{"compound": "m-ZrO2(-111) with 4.5 bridging OH nm⁻², after Br substitution of 0.8 OH nm⁻²", "system": "1.33 nm^2 surface supercell", "method": "r²SCAN+rVV10", "mean Bader charge before the modification (surface Zr bonded to 1 Br of the added atoms) [e]": 2.67, "mean Bader charge after the modification (surface Zr bonded to 1 Br of the added atoms) [e]": 2.62, "mean length of the intact back bonds to O before the modification (surface Zr bonded to 1 Br of the added atoms) [Å]": 2.177, "mean length of the intact back bonds to O after the modification (surface Zr bonded to 1 Br of the added atoms) [Å]": 2.161}
{"compound": "surface-fluorinated rutile-type SnO2(110) with initial F densities of 4.7 nm⁻² (terminal) and 4.7 nm⁻² (bridging), after HF adsorption to 3.1 nm⁻²", "system": "1.29 nm^2 surface supercell", "method": "r²SCAN+rVV10", "remark": "a rebuilt layer, which a real surface needn't reach; sensitive to the slab's thickness", "mean Bader charge before the modification (lifted surface Sn bonded to 4 F of the added atoms) [e]": 2.68, "mean Bader charge after the modification (lifted surface Sn bonded to 4 F of the added atoms) [e]": 2.81, "mean length of the intact back bonds to F before the modification (lifted surface Sn bonded to 4 F of the added atoms) [Å]": 2.080, "mean length of the intact back bonds to F after the modification (lifted surface Sn bonded to 4 F of the added atoms) [Å]": 2.168}
{"compound": "initially bare amorphous InGaZnO4, after adsorbing 0.9 HCl per nm²", "system": "1.16 nm² cell", "method": "r²SCAN+rVV10", "remark": "one patch of a glass that a learned potential made", "mean Bader charge before the modification (surface Zn bonded to 1 Cl of the added atoms) [e]": 1.28, "mean Bader charge after the modification (surface Zn bonded to 1 Cl of the added atoms) [e]": 1.29, "mean length of the intact back bonds to O before the modification (surface Zn bonded to 1 Cl of the added atoms) [Å]": 1.903, "mean length of the intact back bonds to O after the modification (surface Zn bonded to 1 Cl of the added atoms) [Å]": 1.977}
{"compound": "HF-dosed m-HfO2(-111), initially clean, at an uptake of 6.9 HF nm⁻²", "system": "1.31 nm^2 surface supercell", "method": "r²SCAN+rVV10", "remark": "a rebuilt layer, which a real surface needn't reach", "mean Bader charge before the modification (surface Hf bonded to 1 F of the added atoms) [e]": 2.69, "mean Bader charge after the modification (surface Hf bonded to 1 F of the added atoms) [e]": 2.74, "mean length of the intact back bonds to O before the modification (surface Hf bonded to 1 F of the added atoms) [Å]": 2.153, "mean length of the intact back bonds to O after the modification (surface Hf bonded to 1 F of the added atoms) [Å]": 2.152}
{"compound": "Br-covered Ir(111) at a coverage of 5.2 Br atoms/nm², starting from the clean surface", "system": "0.76 nm^2 surface supercell", "method": "r²SCAN+rVV10", "mean Bader charge before the modification (surface Ir bonded to 1 Br of the added atoms) [e]": -0.07, "mean Bader charge after the modification (surface Ir bonded to 1 Br of the added atoms) [e]": 0.03, "mean length of the intact back bonds to Ir before the modification (surface Ir bonded to 1 Br of the added atoms) [Å]": 2.699, "mean length of the intact back bonds to Ir after the modification (surface Ir bonded to 1 Br of the added atoms) [Å]": 2.697}
{"compound": "bromine-modified In2O3(111) (bixbyite, bare starting surface, 3.4 substitutions/nm², each replacing one O with 2 Br)", "system": "1.78 nm^2 surface supercell", "method": "r²SCAN+rVV10", "remark": "a rebuilt layer, which a real surface needn't reach", "mean Bader charge before the modification (surface In bonded to 1 Br of the added atoms) [e]": 1.92, "mean Bader charge after the modification (surface In bonded to 1 Br of the added atoms) [e]": 1.89, "mean length of the intact back bonds to O before the modification (surface In bonded to 1 Br of the added atoms) [Å]": 2.185, "mean length of the intact back bonds to O after the modification (surface In bonded to 1 Br of the added atoms) [Å]": 2.166}
{"compound": "initially bare AlN(10-10), after adsorbing 9.7 HF per nm²", "system": "0.93 nm² cell", "method": "r²SCAN+rVV10", "remark": "a rebuilt layer, which a real surface needn't reach", "mean Bader charge before the modification (surface N bonded to 1 H of the added atoms) [e]": -2.44, "mean Bader charge after the modification (surface N bonded to 1 H of the added atoms) [e]": -2.09, "mean length of the intact back bonds to Al before the modification (surface N bonded to 1 H of the added atoms) [Å]": 1.822, "mean length of the intact back bonds to Al after the modification (surface N bonded to 1 H of the added atoms) [Å]": 1.879}
{"compound": "previously adsorbate-free (110) face of InP loaded with 8.2 HCl per square nanometer", "system": "1.47 nm^2 surface supercell", "method": "r²SCAN+rVV10", "remark": "a rebuilt layer, which a real surface needn't reach", "mean Bader charge before the modification (surface P bonded to 1 H of the added atoms) [e]": -0.87, "mean Bader charge after the modification (surface P bonded to 1 H of the added atoms) [e]": -0.13, "mean length of the intact back bonds to In before the modification (surface P bonded to 1 H of the added atoms) [Å]": 2.537, "mean length of the intact back bonds to In after the modification (surface P bonded to 1 H of the added atoms) [Å]": 2.557}
{"compound": "initially bare Al(100), after adsorbing 18.9 Cl per nm²", "system": "1.27 nm² cell", "method": "r²SCAN+rVV10", "remark": "a rebuilt layer, which a real surface needn't reach", "mean Bader charge before the modification (lifted surface Al bonded to 3 Cl of the added atoms) [e]": 0.00, "mean length of the intact back bonds to Al before the modification (lifted surface Al bonded to 3 Cl of the added atoms) [Å]": 2.820, "mean length of the intact back bonds to Al after the modification (lifted surface Al bonded to 3 Cl of the added atoms) [Å]": 2.984}
{"compound": "bare NiAl(110) following chlorine adsorption, 13.0 × 10¹⁴ cm⁻² Cl added", "system": "0.92 nm^2 surface supercell", "method": "r²SCAN+rVV10", "remark": "a rebuilt layer, which a real surface needn't reach", "mean Bader charge before the modification (surface Ni bonded to 1 Cl of the added atoms) [e]": -1.81, "mean Bader charge after the modification (surface Ni bonded to 1 Cl of the added atoms) [e]": -1.17, "mean length of the intact back bonds to Al before the modification (surface Ni bonded to 1 Cl of the added atoms) [Å]": 2.442, "mean length of the intact back bonds to Al after the modification (surface Ni bonded to 1 Cl of the added atoms) [Å]": 2.448}
{"compound": "rearranged configuration of a-SiO2 with surface OH after HF adsorption at 4.1 molecules/nm²", "system": "1.45 nm^2 surface supercell", "method": "r²SCAN+rVV10", "remark": "a rebuilt layer, which a real surface needn't reach; one patch of a glass that a learned potential made", "mean Bader charge before the modification (lifted surface Si bonded to 1 F of the added atoms) [e]": 3.37, "mean Bader charge after the modification (lifted surface Si bonded to 1 F of the added atoms) [e]": 3.36, "mean length of the intact back bonds to O before the modification (lifted surface Si bonded to 1 F of the added atoms) [Å]": 1.620, "mean length of the intact back bonds to O after the modification (lifted surface Si bonded to 1 F of the added atoms) [Å]": 1.606}
{"compound": "I-covered Pt(111) at a coverage of 11.2 I atoms/nm², starting from the clean surface", "system": "0.80 nm^2 surface supercell", "method": "r²SCAN+rVV10", "remark": "a rebuilt layer, which a real surface needn't reach; r2SCAN+rVV10's magnetism here may be an artefact", "mean Bader charge before the modification (lifted surface Pt bonded to 6 I of the added atoms) [e]": -0.06, "mean Bader charge after the modification (lifted surface Pt bonded to 6 I of the added atoms) [e]": 0.07}